Calculated properties

formula; space group; system; functional; remark; result; measured
Zr3Hf4C2N5; No. 1; neutral hafnium-on-zirconium antisite defect (site 2 of 3), 42-atom cell, from the pure elements; PET-OMat-S (machine-learned potential); -; formation enthalpy -0.1 eV; -
SnZr2; No. 139; -; PET-MAD-S 1.6 (machine-learned potential); -; K0 107 GPa; -
WBaO4; No. 15; platinum at the tungsten position, 1 in 4; HSE06; -; "calculated largest eigenvalue gap in the neighborhood of the Fermi level 2.449 eV; calculated energy gap between occupied and unoccupied states 2.449 eV"; -
(111) SnIn3 surface; No. 221; 13.6 Å film; r²SCAN; -; calculated band gap 0.0 eV; bulk SnIn3 (I4/mmm): band gap = 0 eV (a metal, no gap)
Nb2MoRu9; P4/mmm; neutral Ru-on-Nb antisite, 48-atom cell; PBEsol; -; density of states within about 0.4 eV of the Fermi energy 1.026 states/eV per atom; -
CuInSn; R-3m; -; LDA; -; density of states within about 0.4 eV of the Fermi energy 0.376 states/eV per atom; -
(010) Al6Cu5Rh surface; No. 65; 12.6 Å film; PET-OMat-S (machine-learned potential); -; surface energy σ 1.0 J/m^2; -
LaZr8; I4/mmm; neutral Zr vacancy (next to 1 La and 11 Zr), 27-atom cell, Zr-rich; LDA; doubtful: it includes the strain energy of another functional's geometry; formation enthalpy 1.6 eV; -
Sn3AlAu2Ag10; No. 25; close pair; r²SCAN; -; minimum Au–Au separation 2.873 angstrom; -
LaBa8; No. 139; -; vdW-DF3-opt2; -; calculated band gap 0.0 eV; -
MgHg2Te3; Imm2; (010) surface, 13.8 Å film; PBEsol; -; CBM depth below vacuum 4.4 eV; -
(101) Cu2PSe4 surface; No. 121; 14.5 Å film; r2SCAN+SOC; doubtful: it includes the strain energy of another functional's geometry; surface energy σ 0.3 J/m^2; -
ordered WSe1.25Te0.75; No. 156; phosphorus at the selenium position (site 3 of 5), 6.67% P; B3LYP; doubtful: the moment doesn't fit the electron count, so bands are partly filled on this k-mesh; "calculated energy gap between occupied and unoccupied states 0.000 eV; total spin moment ms of the cell 0.556 Bohr magnetons; maximum spin magnetic moment on a single atom 0.093 Bohr magnetons"; -
MgLiKO2; No. 12; neutral vacant magnesium site, 30-atom cell, from the pure elements; r²SCAN; -; formation enthalpy 7.5 eV; -
HfCu2Rb2Te4; No. 12; arsenic at the tellurium position (3-fold site), 4.17% As; PBEsol; -; density of states within about 0.4 eV of the Fermi energy 0.168 states/eV per atom; -
In4PAsSb2; No. 121; neutral arsenic-on-antimony antisite defect, 32-atom cell, from the pure elements; PBEsol; -; formation enthalpy -0.3 eV; -
(100) HfGe2BiO8 surface; No. 119; 10.2 Å film; HSEsol; -; vacuum work function 7.3 eV; -
ordered WS1.5Se0.5; No. 44; -; r2SCAN+D3(BJ); -; "calculated largest eigenvalue gap in the neighborhood of the Fermi level 1.030 eV; calculated energy gap between occupied and unoccupied states 1.030 eV"; -
MgSiPAs; No. 24; -; MGGAC; -; directionally averaged hole effective mass (harmonic mean) 0.384 m_e; -
NbTeSeI2; No. 12; -; HSE06+D3; -; volume 32 Å3/atom; -
(11-20) YLaP2 surface; No. 166; 10.2 Å film; MS-PBEl; -; calculated band gap 0.0 eV; -
Ba2TaO4; I4/mmm; (001) surface, 13.3 Å film; PBEsol; -; surface energy σ 0.5 J/m^2; -
MoVTaC2; No. 160; neutral vanadium-on-molybdenum antisite defect, 35-atom cell; TASK; -; density of states within about 0.4 eV of the Fermi energy 0.549 states/eV per atom; -
CaMgSc4O8; R3m; neutral O vacancy (next to 4 Sc), 28-atom cell, from the pure elements; MACE-MPA-0 (machine-learned potential); -; formation enthalpy 7.2 eV; -